Formula  Space group  System  Functional  Remark  Result  measured
rubidium copper magnesium telluride (RbCuMg3Te4)  Pm, no. 6  -  HSEsol  -  average volume per atom 35.3 Å^3/atom  -
(100)-oriented Cs5SiBiAs2 surface  P21/m, no. 11  -  r²SCAN  -  ionization energy 1.76 eV  -
gallium rhodium oxide (Ga2Rh4O9)  P-3c1, no. 165  -  HSE06  -  computed direct gap E_g^dir 2.89 eV; computed band gap in the presence of spin-orbit coupling 2.84 eV; density 7.56 g/cc; energy above the lowest-energy combination of other phases 51 meV per atom  -
(010)-oriented intermetallic V2MnFe6Al3 surface  Immm, no. 71  -  r²SCAN  may be polar  E_surf 2.66 J m-2  -
zinc sulfide (ZnS)  P42/mnm, no. 136  temperature: 300  HSE06  -  HSE06 lattice thermal conductivity κ_lat in the c direction at 300 K from the phonon Boltzmann equation 21.45 W m-1 K-1  ZnS (phase not stated): thermal conductivity = 27 W/(m K) (polycrystal, CVD, multispectral grade)
Bi2AsS2  C2/m, no. 12  -  r2SCAN+rVV10  -  κ_L along a at 300 K (BTE, r2SCAN) 1.18 W m-1 K-1; b-axis lattice thermal conductivity at 300 K from the Boltzmann transport equation with r2SCAN 3.49 W m-1 K-1; c-axis κ_lat at 300 K from first-principles Boltzmann transport (r²SCAN) 1.31 W m-1 K-1; mean free path above which phonons carry half of the heat at 300 K (Boltzmann transport, r²SCAN) 24.2 nm; Tr(κ_L)/3 of the isotopically pure material at 300 K (BTE, r2SCAN functional) 2.01 W m-1 K-1; four-phonon scattering fraction for heat-carrying modes at 300 K from the Boltzmann transport equation with r2SCAN 12.1 %  -
Sc2SbI2  P-3m1, no. 164  -  r²SCAN  -  density 4.89 g/cc; energy above the lowest-energy combination of other phases -27 meV per atom; E_coh 3.91 eV/atom; electronic DOS g(E_F) 0.39 per eV per atom  -
HfOSe  P213, no. 198  -  r²SCAN  -  shear modulus G 61 GPa; E 161 GPa  -
CrGeO3  P-31m, no. 162  -  r²SCAN  -  formation energy per atom -2.01 eV/atom  -
Si2As2Te5  P-3m1, no. 164  -  r2SCAN+D4  -  bulk elastic modulus 37 GPa  -
molybdenum ruthenium boride (MoRu3B4)  P-6m2, no. 187  -  r²SCAN  -  average volume per atom 10.3 Å^3/atom  -
RbCu2VTe4  Ama2  temperature: 300, bands: hse06, carriers: electrons, doping: 19  perturbation theory (r2SCAN)  -  electronic relative permittivity ε_el provided to AMSET 8.1  -
NaScZr4Co4Bi4Te2  P3m1, no. 156  -  r²SCAN  -  formation energy per atom -0.64 eV/atom  -
intermetallic Ni3InGa2  P6/mmm, no. 191  -  r²SCAN  -  phonon-limited resistivity along the most conductive direction at 300 K 4.06 μΩ·cm  -
thoreaulite (SnTa2O6)  -  gap: G0W0  derived from HSE06, and from the Bethe-Salpeter equation (on r2SCAN's bands, from G0W0's gap), with any spin-orbit correction  -  optical gap (first bright exciton, SOC-corrected) 3.54 eV  -
magnesium hafnium fluoride (MgHfF6)  Fm-3m, no. 225  -  DD-r2SCANH with spin-orbit coupling  -  computed band gap 13.80 eV  -